r2SCAN+rVV10 with HSE06 band edges predicts that a Pd monovacancy (V$_\text{Pd}$) in monoclinic PdGeO$_4$ in C2/m has a ZPL (e⁻ capture at q = +1) of 1.92 eV and a relaxation energy E$_{rel}$ (electron capture, initial charge +1) of 1.40 eV.
r2SCAN+rVV10 with HSE06 band edges gives Eu on Sn's site in 4H-SnS2 in P63mc a ZPL (e⁻ capture at q = 0) of 1.28 eV, a relaxation energy E$_{rel}$ (electron capture, initial charge 0) of 0.20 eV, an emission peak energy for radiative electron capture in charge state 0 of 1.07 eV and a full width at half maximum of the emission band at 300 K for electron capture at charge 0 of 0.24 eV.
r2SCAN with HSE06 band edges predicts that Sb substituting for Sn (Sb$_\text{Sn}$) in wurtzite-stannite copper cadmium tin sulfide has a zero-phonon line (ZPL) for hole capture at q = 0 of 0.68 eV, a structural relaxation energy after a defect of charge 0 captures a hole of 0.20 eV, an average vibrational quantum for hole capture by a center of charge 0 of 28 meV, a lower-bound estimate of the Huang–Rhys parameter S for hole trapping in charge state 0 of 7.1, a classical barrier for nonradiative hole capture in charge state 0 of 0.29 eV and a photoluminescence peak energy for radiative recombination of a valence-band hole with the defect in charge state 0 of 0.48 eV.
r2SCAN with HSE06 band edges predicts that interstitial Hf in monoclinic HfO2 in P21/c (remark: further charges may be stable) has a zero-phonon line (ZPL) for hole capture at q = +3 of 3.16 eV, a structural relaxation energy after a defect of charge +3 captures a hole of 0.86 eV, a photoluminescence peak energy for radiative recombination of a valence-band hole with the defect in charge state +3 of 2.31 eV and a free-to-bound emission linewidth at 300 K (hole capture in charge state +3) of 0.62 eV.